First-principles data

| crystal | case | method | remark | result |
|---|---|---|---|---|
| amorphous SiO2 with 4.1 OH per nm² | surface O atom (bonded to Si, and to N of the adsorbate; 0.4 Å below the adsorbate-free surface's top heavy atom) beside reacted NH (turned into NH2 (with H from the slab, on O)), coverage 0.69 per nm² | HSE06 ΔSCF on r2SCAN+rVV10 geometries | its lab check passed, but had no case like this; one small patch, and a learned potential made the glass; the surface is metastable, as it has a lower form; other products may be lower | core-level O 1s binding energy (from the vacuum level of the adsorbate-free surface, calibrated to one measured line) 538.97 eV; core-level O 1s binding-energy shift (relative to the substrate's own line) 0.80 eV |
| hydroxylated monoclinic HfO₂(1̄11) surface (2.3 terminal OH/nm², 2.3 bridging OH/nm²) | O atom (bonded to C and Si, and to Hf of the surface; one of 2 alike) of intact adsorbed Si(OEt)4, coverage 0.76 per nm² | HSE06 ΔSCF on r2SCAN+rVV10 geometries | its lab check passed, but had no case like this | core-level O 1s binding energy (from the vacuum level of the adsorbate-free surface, calibrated to one measured line) 536.73 eV; core-level O 1s binding-energy shift (relative to the substrate's own line) 1.54 eV |
| hydroxylated α-Al₂O₃(11̄02) surface with 4.1 terminal and 4.1 bridging OH groups per nm² | surface O atom (bonded to 4 Al; 3.5 Å below the surface's top heavy atom; O-Al 1.85 to 1.97 Å; one of 5 alike) | PBEsol ΔSCF on r2SCAN+rVV10 geometries | - | core-level O 1s binding energy (from the vacuum level, calibrated to one measured line) 536.15 eV; core-level O 1s binding-energy shift (relative to the substrate's own line) 0.29 eV |